Computed values

When a (001) slab of AuO2 (gold oxide) (Pnma) is calculated with r2SCAN+rVV10, the work function is 6.99 eV.
When a (121) slab of MnGa2 intermetallic (P-1) is calculated with r2SCAN, the work function is 4.15 eV.
When a (20-1) slab of Y3RhC4 (yttrium rhodium carbide) (C2/m) is calculated with r2SCAN+rVV10, the work function is 3.35 eV.
We ran r2SCAN on the (011) surface of ZrReN3 (Cmcm) and found that its work function is 4.82 eV.
When a (110) slab of Ir3BeGa2 intermetallic (P4mm) is calculated with r2SCAN, the work function is 5.08 eV.
We ran r2SCAN+rVV10 on a (0001) slab of Pt3In2P2 (platinum indium phosphide) (R-3m) and found that its work function is 4.90 eV.
We ran r2SCAN on the (011) surface of AcRh2Si2 (P21/c) and found that its work function is 2.84 eV.
When a (10-1) slab of Ba3Pt2Bi7 intermetallic (P2/m) is calculated with r2SCAN+rVV10, the work function is 3.61 eV.